First-principles data

orthorhombic Y₂AcSeS₃ (Cmcm), (023) surface by r²SCAN -> surface energy per unit area 0.68 J m-2
trigonal NaAgSc₂O₄ (P-3m1), (01-12) surface by r2SCAN+rVV10 -> surface energy per unit area 1.04 J m-2
orthorhombic Ge₂ON₂ (Imm2), (101) surface by r2SCAN+rVV10 -> surface energy per unit area 1.98 J m-2
monoclinic Ba₂P₇Br (P2₁/m), (001) surface by r²SCAN -> surface energy per unit area 0.26 J m-2
Y5Hf3N8 (R-3m), (01-12) surface by r²SCAN -> surface energy per unit area 1.35 J m-2
orthorhombic NaAgMoO₄ (Imma), (301) surface by r²SCAN (remark: may be polar) -> surface energy per unit area 0.53 J m-2
RuTeSe (Pbca), (001) surface by r²SCAN -> surface energy per unit area 0.77 J m-2
SrNdAlGeO6 (P21/m), (112) surface by r²SCAN -> surface energy per unit area 1.52 J m-2
HfGeSe3 (R-3), (11-23) surface by r2SCAN+rVV10 -> surface energy per unit area 0.37 J m-2
orthorhombic Ti₄AgGa₇Al₄ (Immm), (112) surface by r²SCAN -> surface energy per unit area 1.31 J m-2
orthorhombic MgThO₃ (Pnma), (100) surface by r²SCAN -> surface energy per unit area 1.24 J m-2
Cs2SiF6 (Fm-3m), (551) surface by r2SCAN+rVV10 -> surface energy per unit area 0.25 J m-2
tetragonal AgCuZnGeS₄ (I-4), (101) surface by r²SCAN (remark: may be polar) -> surface energy per unit area 0.52 J m-2
tetragonal AlAsO₄ (I4₁md), (310) surface by r2SCAN+rVV10 -> surface energy per unit area 1.60 J m-2
trigonal Mo₃ON (P-3m1), (10-13) surface by r²SCAN -> surface energy per unit area 2.77 J m-2
orthorhombic AgAl₂F₇ (Imma), (101) surface by r²SCAN -> surface energy per unit area 0.67 J m-2